{"formula": "dissociative (e,2e) ionization of gas-phase TiF(OH)₃ to OH⁺ and neutral TiF(OH)₂", "xc": "r²SCAN-D4//ωB97X-D3(BJ)", "remark": "not checked against measurements", "thermodynamic energy threshold E_thr at 0 K [eV]": 17.70}
{"formula": "freestanding HfO₂ membrane with (010) faces and 2 cation layers, derived from the centrosymmetric Pbcn polymorph", "case": "Miller indices referred to a 4.9 × 5.7 × 5.2 Å cell, clean surface", "xc": "r²SCAN+rVV10", "remark": "not checked against measurements", "cation-plane spacing d(1–2), numbered from the outermost plane, mean of top and bottom [angstrom]": 2.706}
{"formula": "reaction RhClBr(g) → RhBr(g) + Cl(g)", "xc": "r²SCAN-D4//ωB97X-D3(BJ)", "remark": "not checked against measurements", "dissociation energy at 0 K [eV]": 3.41}
{"formula": "amorphous SiO₂ with 4.1 OH/nm²", "case": "reaction C3H9Si* + H2 → C3H10Si + H* at a full inhibitor layer of (diethylamino)trimethylsilane (bound by SiMe3(NEt2) + H* → SiC3H9* + C4H11N; 2.8 per nm²), 1.45 nm² of surface per supercell", "xc": "rev-vdW-DF2//r²SCAN+rVV10", "remark": "r2SCAN+rVV10 missed its lab check on layers' densities and losses; one patch of a glass that a learned potential made; the slab has a lower form", "activation barrier from the adsorbed state [eV]": 2.42, "energy of the transition state with respect to the separated reactants [eV]": 2.38, "final-state energy with products adsorbed, relative to reactants at infinite separation [eV]": 0.77, "reaction energy including product desorption, relative to the separated reactants [eV]": 1.13, "desorption energy of the gaseous by-product [eV]": 0.36}
{"formula": "breaking of the Si-Si bond in SiH₂-SiH₂ by OH⁻ in water (amorphous silicon modeled as the ring SiH₂(SiH₂)₃)", "case": "3 extra explicit H2O, [etchant] = 1 M, direct route, no adduct", "xc": "PBE0-D3(BJ)/SMD//B3LYP-D4", "remark": "this method missed its lab check", "maximum Gibbs energy rise from the reactants or any minimum to a later transition state at 25 °C [kJ mol⁻¹]": 55.3, "log10 of the per-bond transition state theory rate in s⁻¹ at 25 °C in 1 M etchant": 3.1}
{"formula": "pristine anatase TiO₂(101)", "case": "ordered monolayer of the carboxylic acid C11H5F17O2 (R-COOH → RCOO* + H*, R = 1H,1H,2H,2H-perfluorodecyl, H* on a surface anion)", "xc": "optB88-vdW on rev-vdW-DF2 geometries", "remark": "not checked against measurements; a small difference, which magnifies errors", "energy change per molecule added on taking the packing density from 2.07 to 2.58 per nm² (negative if energy is released) [eV]": -2.8, "energy change per molecule added on taking the packing density from 2.58 to 3.45 per nm² (negative if energy is released) [eV]": -2.1}
{"formula": "O interstitial defect in a low-density amorphous InGaZnO₄ network (4.75 g cm⁻³)", "case": "at a site where it rests at charge 0 as a peroxide ion, with O bonded to Zn at 1.96 Å, Ga at 2.13 Å, and O bonded to Zn at 2.02 Å, In at 2.16 Å", "xc": "DFT-HSE06", "remark": "a learned potential made the glass; not checked against measurements, and a related check on crystals missed; the RPA puts such levels lower in energy; one site in one model", "(0/2-) charge transition level below the CBM [eV]": 0.96}
{"formula": "amorphous In-Zn oxide (In:Zn = 1:2)", "case": "Zn atom (bonded to 3 O; to 4 O without the defect; 1.67 Å from the defect) at an O vacancy (charge 0; the missing O was bonded to 2 In and 2 Zn; nearest metals Zn at 1.7 Å, In at 1.8 Å, In at 2.1 Å, Zn at 2.9 Å and Zn at 3.5 Å)", "xc": "DFT-r2SCAN", "remark": "not checked against measurements; a learned potential made the glass; it may ionize in a larger cell; with the core hole its sign may differ", "initial-state Zn 1s core-level shift (CLS) from the mean Zn binding energy in the defect-free film [eV]": 0.57, "initial-state zinc 1s core-electron binding energy minus that of the same atom without the defect [eV]": 0.61}
{"formula": "the reaction Ru(EtCp)(dmpd)* → Ru(EtCp)* + dmpd* on Ru(0001) precovered with 0.6 (EtCp) per nm²", "case": "1.59 nm² cell, dmpd: 2,4-dimethylpentadienyl", "xc": "rev-vdW-DF2", "remark": "this method missed its lab check on clean surfaces' barriers; only an estimate, as no saddle converged", "activation energy from the adsorbed reactant [eV]": 0.87}
{"formula": "aqueous-phase reaction [Cu(NH₃)₃(H₂O)₂]²⁺ + NH₃ → [Cu(NH₃)₄(H₂O)₂]²⁺", "xc": "LC-ωPBE-D3(BJ)/SMD//B3LYP-D4 with no outer waters", "remark": "the same calculation in ωB97M-V/SMD missed its lab check; the method's mean absolute error on like measurements is 8.8 log units", "common logarithm of the equilibrium binding constant at 25 °C": 5.0}
{"formula": "InP", "case": "oxygen-on-phosphorus substitution, charge 0, spin 1/2, about Td symmetry, nucleus: In with 1 O at 2.31 Å and 3 P at 2.58 to 2.59 Å, 2.31 Å from the atom with the most spin, mean of 4 alike", "xc": "DFT-HSE06", "Voronoi atomic spin population ρ [electrons]": 0.091, "integrated s spin density inside the atomic PAW sphere [electrons]": 0.033, "p-orbital spin population in the atom's PAW sphere [electrons]": 0.047, "integrated d spin density inside the atomic PAW sphere [electrons]": -0.001}
{"formula": "gaseous Hf(NMe2)3(OH)", "case": "name: tris(dimethylamido)(hydroxo)hafnium", "xc": "binary-encounter-Bethe (BEB) theory on Hartree-Fock orbitals with an ωB97M-V threshold", "remark": "not checked against measurements; Hartree-Fock's electronic state may differ from DFT's", "σ_ion (total, electron impact, 8 eV) [Å²]": 0.0375, "σ_ion (total, electron impact, 10 eV) [Å²]": 0.690, "σ_ion (total, electron impact, 12 eV) [Å²]": 1.66, "σ_ion (total, electron impact, 15 eV) [Å²]": 4.01, "σ_ion (total, electron impact, 20 eV) [Å²]": 9.96, "σ_ion (total, electron impact, 30 eV) [Å²]": 19.2}
{"formula": "ZnO", "case": "gallium-on-zinc substitution paired with a zinc-site vacancy, charge 0, spin 1/2, about C1 symmetry, nucleus: Ga with 4 O at 1.80 to 1.90 Å, part of the defect, 4.77 Å from the atom with the most spin", "xc": "r²SCAN on HSE06 geometries", "remark": "the isotropic part lacks core polarization; in a test radical the isotropic part was over 25% off the all-electron value", "isotropic hf interaction constant a of ⁶⁹Ga [MHz]": -1.68, "dipolar hyperfine coupling T(⁶⁹Ga) (A∥ = A_iso + 2T) [MHz]": 0.07}
{"formula": "gas-phase dissociative ionization e⁻ + ZnMe(GeH3) → Zn(GeH3) + CH3⁺ + 2 e⁻", "xc": "CCSD(T)//ωB97X-D3(BJ)", "remark": "not checked against measurements", "thermodynamic energy threshold E_thr at 0 K [eV]": 12.89}
{"formula": "V_O at the 180° (010) domain wall in orthorhombic Pca2_1 Hf₀.₅Zr₀.₅O₂", "case": "with the tetragonal pattern reversed and the polar layers in register, which is locally Pbca, cations ordered in planes that alternate along c, at +1% biaxial strain across the polar axis, charge 0, defect at (0.25, 0.25, 0.25) of the non-polar parent's cell, 4-fold O site, one defect per 53 Å² of wall, wall moving with oxygen crossing the cation plane", "xc": "HSE06 on r²SCAN+rVV10 geometries", "remark": "not checked against measurements", "energy barrier for the domain wall to step through the defect in the easier direction [eV]": 0.930, "activation energy for the domain wall to step through the defect (harder direction) [eV]": 0.939, "overall DW propagation barrier across the defect site (easier direction) [eV]": 0.930, "E_a for domain-wall motion past the defect (overall, hard direction) [eV]": 0.939, "barrier to domain-wall motion in the defect-free reference, same wall area [eV]": 0.897}
{"formula": "gaseous OsO4", "case": "name: osmium tetroxide", "xc": "r²SCAN-D4//ωB97X-D3(BJ)", "remark": "not checked against measurements; the double hybrid and the other functionals disagree", "adiabatic ionization energy (AIE) [eV]": 12.31}
{"formula": "elementary step SiBrCl* + * → SiCl* + Br* on TaSi₂(101̄2) with Si termination", "xc": "r²SCAN+rVV10//rev-vdW-DF2", "remark": "not checked against measurements", "Δ_rE for separately adsorbed species [eV]": -0.91}
{"formula": "H-covered AlN(0001) surface", "case": "reaction GaCH3(g) + H* → GaH(CH3)* (insertion in a surface bond) at a surface Al atom, θ(H) = 3/4, in-plane cell area 1.00 nm²", "xc": "rev-vdW-DF2//r²SCAN+rVV10", "remark": "not checked against measurements; other bonds change too; the saddle may be that of another motion", "ΔE‡_rev [eV]": 1.31}
{"formula": "dissociation step *Al(C₂H₅)F₂ → *AlF₂ + *C₂H₅ on the (110) facet of RhAl terminated by both Al and Rh", "xc": "r²SCAN+rVV10//rev-vdW-DF2", "remark": "the same calculation in rev-vdW-DF2 missed its lab check", "activation energy from the adsorbed reactant [eV]": 0.62, "transition-state energy relative to the gas-phase reactant [eV]": -1.58}
{"formula": "amorphous In-Zn oxide (In:Zn = 1:3)", "case": "Zn atom (bonded to 4 O; 2.26 Å from the defect) at interstitial H (charge -1; as a hydroxyl; nearest metals Zn at 2.2 Å, Zn at 2.3 Å, In at 2.5 Å, In at 2.6 Å and In at 2.6 Å)", "xc": "LAK on r²SCAN geometries", "remark": "such values missed their lab check; a learned potential made the glass; it may ionize in a larger cell; metals trap two of the electrons, and in HSE06 such forms are almost never as stable as charge +1; includes a lasting rearrangement of the glass", "electric quadrupole interaction constant C_Q(⁶⁷Zn) [MHz]": 9.8}
{"formula": "amorphous InGaZnO_x (In/Ga/Zn molar ratio 1/3/2)", "case": "O atom (bonded to 1 Ga and 2 Zn at 1.84 to 1.95 Å), defect-free quenched configuration #5", "xc": "LAK on r²SCAN geometries", "remark": "such values missed their lab check; a learned potential made the glass", "nuclear quadrupole coupling constant C_Q of ¹⁷O [MHz]": 3.57}
{"formula": "NiSi₂", "sg": "Fm3̄m", "case": "Ni–Si vacancy pair", "xc": "PBEsol + transition-state theory with r²SCAN vibrations", "remark": "the same calculation in r2SCAN missed its lab check on diffusion in compounds; an unusually large prefactor, for which the harmonic approximation is untested", "log₁₀ of the defect's own diffusivity (cm²/s, not multiplied by defect concentration) at 300 °C": -12.1}
{"formula": "am-Ga₂O₃", "case": "H atom (neighbours Ga at 1.53 Å (which has 3 O); nearest O at 2.71 and 2.72 Å) at an O vacancy holding one H (charge 0; as H on metal; the missing O was bonded to 3 Ga; nearest metals Ga at 1.8 Å, Ga at 2.0 Å, Ga at 2.1 Å, Ga at 3.2 Å and Ga at 3.4 Å)", "xc": "DFT-r2SCAN", "remark": "a learned potential made the glass; this form is never the stable one in HSE06", "local s spin magnetization inside the PAW sphere [electrons]": 0.017}
{"formula": "O vacancy near the amorphous HfO₂/amorphous In₃GaZn₂O₈ interface", "case": "2.0 Å into the amorphous In3GaZn2O8 from interface 2, total charge 0, reaction: the O vacancy + H2 → 2 H on its cations", "xc": "DFT-HSE06", "remark": "one path at one site in one model; not checked against measurements", "relative energy of the final state (zero: separated neutral site and H₂ gas molecule) [eV]": 0.68}
{"formula": "H⁻ formation from gas-phase SiHCl₂Br⁻ by neutral loss of SiCl₂Br", "xc": "ωB97M-V//ωB97X-D3(BJ)", "remark": "not checked against measurements", "energy of dissociation at 0 K [eV]": 3.74}
{"formula": "gaseous Rh(acac)(CO)", "case": "acac: acetylacetonate", "xc": "ωB97X-D3(BJ)", "electric dipole magnitude [D]": 2.96}
{"formula": "interstitial H in amorphous In-Ga-Zn-O with an In:Ga:Zn atomic ratio of 2:3:1", "case": "mean over 5 sites with 1 Ga and 1 Zn nearby", "xc": "DFT-HSE06", "remark": "a learned potential made the glass; not checked against measurements; in r2SCAN it would probably ionise first at some sites", "lowest saddle-point energy relative to the initial site for one H hop between metals, q = -1 [eV]": 0.67}
{"formula": "short-circuited Ir(110)/Hf₀.₅Zr₀.₅O₂(001)/Ir(110) capacitor with a polar Pca2_1 film", "case": "8 cation planes thick, ordered alloy, fcc Ir strained to fit the film, abrupt single-domain model, polarization counted from cubic fluorite, polarized from bottom to top, with one O moved from the film's outermost layer into the electrode at the top interface, one per 79 Å², neutral cell, planes counted from the interface that the polarization points away from", "xc": "r²SCAN+rVV10", "remark": "not checked against measurements; an electrode reconstructed; the defect is spread over several sites", "cation–anion polar displacement along the film normal in cation plane 2 [angstrom]": 0.30, "cation–anion polar displacement along the film normal in cation plane 3 [angstrom]": 0.31, "cation–anion polar displacement along the film normal in cation plane 4 [angstrom]": 0.31, "cation–anion polar displacement along the film normal in cation plane 5 [angstrom]": 0.31, "cation–anion polar displacement along the film normal in cation plane 6 [angstrom]": 0.32, "cation–anion polar displacement along the film normal in cation plane 7 [angstrom]": 0.33}
{"formula": "amorphous In_1Ga_4Zn_1O_x", "xc": "DFT-HSE06", "remark": "a learned potential made the glass; this method's gaps are too narrow, to judge by measurements; larger cells give narrower gaps", "calculated E_g with tail states [eV]": 2.97}
{"formula": "gas-phase cleavage of the parent ion ZrCl₃(O₂CH)⁺ into the fragment ion ZrCl₂(O₂CH)⁺ and atomic Cl", "xc": "ωB97M-V//ωB97X-D3(BJ)", "remark": "not checked against measurements", "energy of dissociation at 0 K [eV]": 1.16}
{"formula": "amorphous InGaZnO_x (In/Ga/Zn molar ratio 1/2/1)", "case": "O atom (bonded to 3 Ga; 3.04 Å from the defect) at interstitial H (charge +1; as a hydroxyl; nearest metals Zn at 2.5 Å, Zn at 2.5 Å, Zn at 2.5 Å, Ga at 3.2 Å and Ga at 3.2 Å)", "xc": "DFT-r2SCAN", "remark": "such values missed their lab check; a learned potential made the glass", "nuclear quadrupole coupling constant C_Q of ¹⁷O [MHz]": 5.61, "η_Q": 0.37}
{"formula": "reaction in water from reactants Si(OH)₃(NH₂) and H₃PO₄ to products NH₃ and Si(OH)₃(OP(O)(OH)₂)", "case": "un-ionized molecules at 1 M in pure water, without explicit solvation", "xc": "ωB97M-V/C-PCM//B3LYP-D4", "remark": "checked against only a few measurements", "Gibbs free energy change for the reaction at 25 °C [kJ mol⁻¹]": -44.4}